First-principles data

With r²SCAN, we obtain for Lu₁₅Bi₁₆ReO₄₈ (P1) (remark: the magnetic order is undecided) a net magnetization of 0.03 μ_B/atom.